Simulation summary

DFT-PBEsol gives the band of the O-H stretch of weakly hydrogen-bonded OH bonded to Si (the lower in wavenumber of 2 such; one mode per cell) at the reacting site before the step O-HfI3* + H2O → O-HfI2(OH)* + HI (earlier: HfI4 binds at O-H and loses I as HI) on α-cristobalite SiO2(101) surface with 4.9 single silanol groups per nm² (computational cell 1.6 nm² in area) (remark: not checked against measurements; rough, from few k-points) an infrared intensity (per cell, summed over both in-plane directions) of 490 km/mol.